- iridium vanadium oxide IrV2O7 in Pa-3: r²SCAN+rVV10 mean atomic volume 16 Å3/atom
- PtHfTeSe6 in P3m1: r²SCAN+rVV10 volumetric mass density 7.38 g/cc, energy relative to competing phases 22 meV/atom, E_coh 4.15 eV/atom, total DOS at the Fermi energy 0.05 per eV per atom
- La2NbAg intermetallic in P21/c: DFT (r2SCAN) mean atomic volume 28 Å3/atom
- copper zinc oxide Cu3Zn2O5 in C2: DFT (r2SCAN) mean atomic volume 11 Å3/atom
- Mg2AsBr in I-42d: hybrid DFT (HSE06) computed direct band gap 2.42 eV, volumetric mass density 2.94 g/cc, energy relative to competing phases 168 meV/atom
- Ti4NbAl intermetallic in P21/m: DFT (r2SCAN) shear modulus μ 49.2 GPa, elastic modulus (E) 130 GPa
- zirconium ruthenium oxide ZrRuO4 in Pca21: DFT (r2SCAN) mean atomic volume 11 Å3/atom
- In2SrGeO6 in P21/c: DFT (r2SCAN) computed direct band gap 2.47 eV